DFT results

- zinc-blende ZnS(110), with one H2S for each top Zn, a third of them split into SH and H, recoil ejection of Zn(SH) from the surface, single 10.83 eV recoil event, entire Zn(SH) fragment knocked perpendicularly away from the surface, initially held by 3 Zn–S bonds with its Zn atom 2.71 Å lower than the highest atom, lateral cell area 1.22 nm², 0 K: r2SCAN molecular dynamics spin magnetic moment within the atom-centered spheres of the Zn(SH) at 92.92 fs into the trajectory 0.00 μ_B, spin magnetic moment within the atom-centered spheres of the Zn(SH) at 112.72 fs into the trajectory 0.00 μ_B, spin magnetic moment within the atom-centered spheres of the Zn(SH) at 134.72 fs into the trajectory 0.22 μ_B, spin magnetic moment within the atom-centered spheres of the Zn(SH) at 161.12 fs into the trajectory 0.27 μ_B, spin magnetic moment within the atom-centered spheres of the Zn(SH) at 191.92 fs into the trajectory 0.31 μ_B, spin magnetic moment within the atom-centered spheres of the Zn(SH) at 229.32 fs into the trajectory 0.35 μ_B